Calculated properties

Formula; Case; Theory; Remark; log10 of the gas-surface reaction rate in s⁻¹ per free site at a reactant gas pressure of 1 Torr and 100 °C; log10 of the gas-surface reaction rate in s⁻¹ per free site at a reactant gas pressure of 1 Torr and 200 °C; log10 of the gas-surface reaction rate in s⁻¹ per free site at a reactant gas pressure of 1 Torr and 300 °C; log10 of the gas-surface reaction rate in s⁻¹ per free site at a reactant gas pressure of 1 Torr and 400 °C; log k (base 10, s⁻¹) referenced to the adsorbed state, T = 100 °C
OH-terminated α-cristobalite SiO2(101), 4.9 single SiOH/nm²; "reaction O-MoCl4* + SiH4 → O-MoHCl3* + SiH3Cl (ligand swap with a co-reactant; following O-H* + MoCl5 → O-MoCl4* + HCl; the grafted Mo is bonded to one O of the surface), surface cell area 1.63 nm²"; transition-state theory on HSE06-D3(BJ)//r2SCAN+rVV10 with a CCSD(T) cluster correction; not checked against measurements; -5.0; -3.5; -2.5; -1.7; 3.1